Calculated properties

With r²SCAN, we obtain for a (331)-oriented surface of CaF2-type Al$_{2}$Pt a surface energy of 1.49 J m⁻².
With HSE06+D3, we obtain for CuAg$_{3}$TeS (I2$_{1}$3) a magnetic moment per atom of 0.00 Bohr magnetons per atom.
Calculations on GeSiSe4 (I-4) with r2SCAN+rVV10 yield a magnetic moment per atom of 0.00 Bohr magnetons per atom.
Calculations on NbCaNaSiO$_{6}$ (R3) with HSE yield a computed band-gap energy of 4.46 eV.
Calculations on FeRbO$_{2}$ (P2$_{1}$/c) with r2SCAN+U yield a crystallographic density D$_{x}$ of 4.25 g/cm3 and an energy relative to competing phases of 5 meV atom⁻¹.
Calculations on AgSbTe$_{3}$ (P2$_{1}$/m) with r2SCAN+rVV10 yield a mean atomic volume of 28.6 A^3/atom.
Calculations on Hf$_{3}$O$_{4}$ (Cmc2$_{1}$) with r²SCAN (remark: the magnetic order is undecided) yield a magnetic moment per atom of 0.03 Bohr magnetons per atom.
Calculations on In$_{3}$N (P-4m2) with r²SCAN yield a magnetic moment per atom of 0.00 Bohr magnetons per atom.
Calculations on Co2NiIn7 (I4/mmm) with r²SCAN yield a magnetic moment per atom of 0.00 Bohr magnetons per atom.
Calculations on Ga$_{2}$PdSe$_{4}$ (I4/m) with r2SCAN+rVV10 yield a formation energy from the elements of -0.59 eV per atom.
With HSE, we obtain for Cs4VS4 (P42/nmc) a computed minimum direct band gap of 2.06 eV.
With r²SCAN, we obtain for a (210)-oriented surface of TiCa$_{4}$As$_{4}$ (P-43n) (remark: may be polar) a surface energy of 0.87 J m⁻².
Calculations on ordered Cs$_{0.5}$K$_{0.5}$Cu$_{2}$F$_{6}$ (I-4m2) with r²SCAN yield a magnetic moment per atom of 0.00 Bohr magnetons per atom.
With r²SCAN, we obtain for Rh$_{4}$Co$_{3}$Zr (P4/mmm) a magnetic moment per atom of 1.04 Bohr magnetons per atom.
Calculations on Cs2AgSb (Cmcm) with r²SCAN yield a mean atomic volume of 42.5 A^3/atom.
With r²SCAN, we obtain for BeCo$_{2}$Mo$_{3}$C (Fd-3m) a formation energy from the elements of -0.10 eV per atom.